{"compound": "Cs2BaCdAs2", "space_group": "I4mm", "method": "hybrid DFT (HSE06)", "formation energy per atom [eV/atom]": -0.65}
{"compound": "monoclinic BaBiO3", "space_group": "C2/m", "method": "SCAN+rVV10", "remark": "doubtful: it includes the strain energy of another functional's geometry", "formation energy per atom [eV/atom]": -2.02}